Calculated properties

scalar-relativistic r2SCAN run on isolated neutral S–Nb atom pair, lowest electronic state identified finished: ΔE from the lowest to the next-lowest electronic configuration found at R = 1.4 Å = 0.22 eV, ΔE from the lowest to the next-lowest electronic configuration found at R = 1.5 Å = 0.18 eV, ΔE from the lowest to the next-lowest electronic configuration found at R = 1.6 Å = 0.19 eV, ΔE from the lowest to the next-lowest electronic configuration found at R = 1.8 Å = 0.28 eV, ΔE from the lowest to the next-lowest electronic configuration found at R = 2 Å = 0.38 eV